Computed values

Q: What does PBEsol give for KNa3C4N4 (space group Fmm2)?
A: The ⟨ε<sub>∞</sub>⟩ is 2.255 and the n<sub>∞</sub> (orientational average) is 1.502.